First-principles data

B4 MgS by hybrid DFT (HSE06) -> calculated band gap 4.52 eV